DFT results

cadmium antimonide (001) surface (#61), 8.5 Å film
functional: WC
electron affinity: 3.81 eV

Hf3AlN (Cmcm), (110) surface, 9.5 Å film
functional: PBEsol
mean distance to the nearest neighbour: 2.283 Å
distance between the film's outermost nuclei: 8.195 Å
shortest distance between two atoms: 2.044 Å

ScCu2InO4 (P-3m1), neutral In vacancy, 32-atom cell, from the pure elements
functional: PBEsol
formation energy: 6.00 eV

WSiC2 (11-20) surface (#186), 4.6 Å film
functional: PET-OMat-S (machine-learned potential)
surface energy: 1.97 J/m²

BiSbSeTe2, Pb substituting for Bi in a sheet, 1 in 4
functional: PBE
remark: doubtful: the moment doesn't fit the electron count, so bands are partly filled on this k-mesh
net spin moment of the cell: 0.819 μB
largest spin moment on one atom: 0.071 μB

WMo3 (#12)
functional: MACE-MPA-0 (machine-learned potential)
volume: 15.8 Å³ per atom

In2Ga2STe3 (#156), Cd dopant on an In site (next to 1 In and 3 Te), 1 in 8
functional: r2SCAN+D3(BJ)
lattice constant a: 4.071 Å
lattice constant c: 16.95 Å
mean distance from the doped site to its 4 nearest neighbours: 2.787 Å
change in volume per atom: -1.466 %

MoSSe (#164), free-standing 2D crystal, 2 layers
functional: PBE
ionization energy: 4.58 eV

BaScO2I (#15), S dopant on an I site, 1 in 6
functional: PBEsol
lattice constant a: 6.002 Å
lattice constant b: 13.71 Å
lattice constant c: 5.622 Å
mean distance from the doped site to its 21 nearest neighbours: 3.931 Å
change in volume per atom: -1.374 %

TiGe (P63/mmc), (0001) surface, 7.6 Å film
functional: r2SCAN
computed smallest direct gap: 0.584 eV

MgCd2Zn3O6 (P31m), (10-10) surface, 10.2 Å film
functional: r2SCAN+D4
ionization energy: 5.86 eV

InGa3P4 (#160), Si dopant on a Ga site (site 3 of 3), under +3% of biaxial strain in the (0001) plane ({111} on the underlying cubic axes), 1 in 12
functional: PET-OMat-S (machine-learned potential)
substitution energy: 0.89 eV